| Compound | Symmetry | System | Method | Remark | A(¹¹B) principal value (smallest in magnitude) [MHz] | Middle ¹¹B hyperfine tensor eigenvalue (ordered by magnitude) [MHz] | Boron-11 HFC principal value (largest in magnitude) [MHz] | Core-polarization contribution to the ¹¹B isotropic hyperfine coupling constant [MHz] |
|---|---|---|---|---|---|---|---|---|
| h-BN | P63/mmc | B on N's site next to Mg on B's site, at the measured lattice, charge 0, spin 1/2, about C1 symmetry, nucleus: B with 2 B at 1.60 to 1.61 Å, part of the defect and with the most spin | hybrid DFT (HSE06) | in a test radical the isotropic part was over 25% off the all-electron value | 118 | 119 | 215 | -38.3 |